DFT results

## ZnCdSe4 (P21/c)
DFT (PBEsol) results
mean atomic volume: 22.1 Å³ per atom

## monoclinic cadmium zinc oxide (CdZn₅O₆) (Cm)
r2SCAN meta-GGA results
computed max. energy gap near EF: 0.784 eV
computed ε(lowest unoccupied) − ε(highest occupied): 0.784 eV

## ilmenite SnCdO₃ (R-3), point defect C(O), 1 in 24
r2SCAN meta-GGA results
energy of substitution: 7.63 eV

## BaAg2SiSe2Te2 (Fmm2), (110) surface, 10.9 Å film
rMS-RPBEl results
remark: doubtful: it includes the strain energy of another functional's geometry
γ_surf: 0.07 J m-2

## cubic SnBaO₃ (Pm-3m), point defect Ag(Sn), 1 in 7
r2SCAN meta-GGA results
energy of substitution: 7.06 eV

## tetragonal hafnium telluride (Hf₅Te₄) (I4/m), point defect Sb(Hf) (12-fold site), 1 in 15
r2SCAN meta-GGA results
lattice parameter a: 10.84 Å
lattice parameter c: 3.719 Å
mean distance between the dopant and its 12 nearest neighbours: 3.155 Å
ΔV/V (per-atom volumes): 0.238 %

## monoclinic ordered Ge₀.₇₅Si₀.₂₅ (C2)
HSE06 hybrid DFT results
computed max. energy gap near EF: 1.157 eV
computed ε(lowest unoccupied) − ε(highest occupied): 1.157 eV

## rhombohedral Ag-Al compound Ag₅Al₂ (R-3m)
r2SCAN meta-GGA results
computed band gap: 0.00 eV

## monoclinic ordered GeS₀.₅Se₀.₅ (Cm), point defect V(S)⁰ (site 3 of 4), 48-atom cell
DFT (PBEsol) results
average outward displacement of the defect's nearest neighbors: -0.104 Å
largest displacement magnitude among host-lattice atoms: 0.148 Å

## Ag2Al (P21/m), (010) surface, 10.4 Å film
DFT-LDA results
work function Φ: 4.44 eV

## hexagonal Yb-Zn-Sn compound YbZnSn(10-10) (P6₃mc), 8.0 Å film
SOGGA results
remark: doubtful: it includes the strain energy of another functional's geometry
γ_surf: 1.44 J m-2

## zircon-type ScAsO₄(110) (I4₁/amd), 9.5 Å film
HSE06 hybrid DFT results
computed lowest direct bandgap: 5.320 eV

## trigonal V₂Nb₅CN₆ (P3m1)
AM05 results
DOS near EF (about ±0.4 eV): 0.321 states/eV per atom

## monoclinic hafnium nickel phosphide (Hf₂NiP) (P2₁/m), (010) slab, 3.6 Å film
r2SCAN meta-GGA results
work function Φ: 3.68 eV

## trigonal La-Sc-Pd-Ga compound LaScPd₂Ga₂ (P-3m1)
HSE06 hybrid DFT results
remark: doubtful: it includes the strain energy of another functional's geometry
formation energy from the elements: -0.99 eV/atom

## ScSeS (C2/m)
HSE06 hybrid DFT results
mean atomic volume: 22.8 Å³ per atom

## hexagonal Hf₂N₂Se(11-20) (P6₃/mmc), 3.6 Å film
HSE06 hybrid DFT results
electron affinity χ: 4.12 eV

## tetragonal Pd-Sn compound Pd₅Sn₇ (I4mm), point defect V(Pd)⁰ (10-fold site), 36-atom cell
r2SCAN meta-GGA results
average outward displacement of the defect's nearest neighbors: -0.070 Å
largest displacement magnitude among host-lattice atoms: 0.139 Å

## hexagonal Mg-Nb-Cu compound Mg₁₄NbCu (P-6m2), point defect V(Mg)⁰ (next to 2 Cu and 10 Mg), 48-atom cell
mTASK results
DOS near EF (about ±0.4 eV): 0.348 states/eV per atom

## Mn2CoGa (F-43m), Pt substituting for Co, 1 in 8
PBEsol+DMFT results
maximum PM-phase persistent d-shell moment: 3.356 Bohr magnetons
maximum short-time (τ = 0) d-shell moment: 3.561 Bohr magnetons

## trigonal Ni-Cu-Al compound NiCu₃Al₆ (P3m1)
EAM (force field) results
bulk elastic modulus: 88 GPa

## Mg13Co (C2/m), neutral Mg vacancy (site 1 of 5), 28-atom cell
r2SCAN meta-GGA results
DOS near EF (about ±0.4 eV): 0.420 states/eV per atom

## rhombohedral MoGeO₂(11-20) (R-3m), 5.6 Å film
r2SCAN meta-GGA results
work function Φ: 4.29 eV

## monoclinic calcium nickel antimonide (CaNi₃Sb₂) (C2/m)
PET-OMat-S (machine-learned potential) results
bulk elastic modulus: 74 GPa